Computed values

MoCr6Co [P-6m2] was studied in MACE-MPA-0 (machine-learned potential) (remark: without LO-TO splitting), where its highest zone-center phonon equals 209 cm-1.
MoSnS4 [Cmmm] (at 1 GPa) was studied in r²SCAN, where its volume equals 21 Å³/atom.
Within PBE, indium gallium arsenide (InGa2As3) [I-4m2, #119] (biaxial ε∥ = +1.2%, (001) plane) is found to have a volume of 26 Å³/atom.
Within PBE, a sheet of ScSbSeTe2 is found to have an ionization potential of 5.2 eV.
tantalum carbide [P6_3mc, #186] (relaxed from P63mc polymorph 1) was studied in RPBE, where its calculated band gap equals 0.0 eV.
Within PBE, a free-standing 2D crystal of manganese bismuth telluride (MnBi2Te4) is found to have a largest spin moment on one atom of 4.064 μB.
Pb2NCl [R-3m] was studied in LDA, where its elastic constant C33 equals 132.5 GPa, its elastic constant C44 equals 38.41 GPa, its Poisson's ratio (Hill average) equals 0.331, its longitudinal speed of sound in a polycrystal equals 3.462 km/s, its transverse speed of sound in a polycrystal equals 1.740 km/s and its elastic Debye temperature equals 209.1 K.
barium lanthanum ruthenium oxide (Ba2LaRuO6) [R-3, #148] (at 10 GPa) was studied in PBE, where its change in volume equals -6.839 %.